Zr₄C₂BiS (space group P6̄m2, no. 187) by r2SCAN → average Bader volume of Zr 13.6 Å³, average Bader volume of C 15.4 Å³, average Bader volume of Bi 30.4 Å³, average Bader volume of S 21.6 Å³
AgPdBaSb₂ (space group I4̄m2, no. 119) by r2SCAN+rVV10 → average Bader volume of Ba 26.9 Å³, average Bader volume of Pd 22.8 Å³, average Bader volume of Ag 21.2 Å³, average Bader volume of Sb 28.5 Å³
In₂Ag₂Te₃Se (space group C2, no. 5) by r2SCAN+rVV10 → average Bader volume of Ag 25.1 Å³, average Bader volume of In 23.8 Å³, average Bader volume of Te 41.3 Å³, average Bader volume of Se 33.5 Å³
Sn₂Ag₂Sr (space group P4/nmm, no. 129) by r2SCAN → average Bader volume of Sr 21.0 Å³, average Bader volume of Ag 24.7 Å³, average Bader volume of Sn 28.6 Å³
Zn₃PtY₂ (space group Pmm2, no. 25) by r2SCAN → average Bader volume of Y 15.8 Å³, average Bader volume of Pt 27.2 Å³, average Bader volume of Zn 20.4 Å³
VIrSrO₆ (space group C2, no. 5) by r2SCAN → average Bader volume of Sr 17.1 Å³, average Bader volume of Ir 11.7 Å³, average Bader volume of V 6.4 Å³, average Bader volume of O 14.0 Å³
GaGeBr (space group Cmcm, no. 63) by r2SCAN+rVV10 → average Bader volume of Ga 18.1 Å³, average Bader volume of Ge 24.5 Å³, average Bader volume of Br 36.9 Å³
Al₂CuIrNi₂Ti₂ (space group P4̄m2, no. 115) by r2SCAN → average Bader volume of Ti 9.3 Å³, average Bader volume of Ni 15.8 Å³, average Bader volume of Ir 24.9 Å³, average Bader volume of Cu 16.9 Å³, average Bader volume of Al 6.9 Å³
MnSrTlCl₅ (space group C2/c, no. 15) by r2SCAN+U+rVV10 → average Bader volume of Tl 33.7 Å³, average Bader volume of Sr 18.8 Å³, average Bader volume of Mn 14.3 Å³, average Bader volume of Cl 36.0 Å³
PuBaCsCl₆ (space group P3̄1c, no. 163) by r2SCAN+U → average Bader volume of Cs 40.5 Å³, average Bader volume of Ba 28.4 Å³, average Bader volume of Pu 20.6 Å³, average Bader volume of Cl 37.5 Å³
Ba₂S₃ (space group Cm, no. 8) by r2SCAN+rVV10 → average Bader volume of Ba 27.6 Å³, average Bader volume of S 32.8 Å³
CrSbF4 (space group Pmn21) by r2SCAN+U → average Bader volume of Cr 10.1 Å³, average Bader volume of Sb 27.1 Å³, average Bader volume of F 15.4 Å³
Ga₄Ag₅Cu (space group C2/m, no. 12) by r2SCAN → average Bader volume of Cu 13.9 Å³, average Bader volume of Ag 18.6 Å³, average Bader volume of Ga 15.4 Å³
Na2TiSi4O11·2H2O (space group P4212) by r2SCAN → average Bader volume of Na 8.7 Å³, average Bader volume of Ti 7.8 Å³, average Bader volume of H 2.2 Å³, average Bader volume of Si 2.7 Å³, average Bader volume of O 18.2 Å³
V₂NiTe₆ (space group C2/m, no. 12) by r2SCAN+rVV10 → average Bader volume of Ni 15.0 Å³, average Bader volume of V 11.1 Å³, average Bader volume of Te 31.5 Å³
Al₁₂Co (space group Im3̄, no. 204) by r2SCAN → average Bader volume of Co 23.0 Å³, average Bader volume of Al 15.1 Å³
MgTiSnP₃O₁₂ (space group R3c, no. 161) by r2SCAN+U → average Bader volume of Mg 5.4 Å³, average Bader volume of Ti 8.1 Å³, average Bader volume of Sn 9.6 Å³, average Bader volume of P 2.8 Å³, average Bader volume of O 15.9 Å³
C₂H₆Cl₃O₂Ta (space group P1̄, no. 2) by r2SCAN+rVV10 → average Bader volume of Ta 10.2 Å³, average Bader volume of H 6.2 Å³, average Bader volume of C 9.2 Å³, average Bader volume of O 13.0 Å³, average Bader volume of Cl 30.5 Å³
Ta₄MnSe₈ (space group F4̄3m, no. 216) by r2SCAN → average Bader volume of Mn 14.9 Å³, average Bader volume of Ta 14.3 Å³, average Bader volume of Se 27.1 Å³
K₃SiPo₃ (space group C2/m, no. 12) by r2SCAN+rVV10 → average Bader volume of K 24.2 Å³, average Bader volume of Si 19.5 Å³, average Bader volume of Po 59.8 Å³
Sr3CaZn4 (space group P4/mmm) by r2SCAN → average Bader volume of Sr 22.0 Å³, average Bader volume of Ca 15.8 Å³, average Bader volume of Zn 35.7 Å³
Co₂SeO₃Cl₂ (space group P2₁/m, no. 11) by r2SCAN+U+rVV10 → average Bader volume of Co 9.8 Å³, average Bader volume of Se 15.3 Å³, average Bader volume of Cl 27.4 Å³, average Bader volume of O 12.3 Å³
In₄AsSe₃ (space group I4/mmm, no. 139) by r2SCAN+rVV10 → average Bader volume of In 20.1 Å³, average Bader volume of As 27.4 Å³, average Bader volume of Se 28.2 Å³
SnInRu₂ (space group P4/mmm, no. 123) by r2SCAN → average Bader volume of Ru 17.7 Å³, average Bader volume of In 15.0 Å³, average Bader volume of Sn 15.0 Å³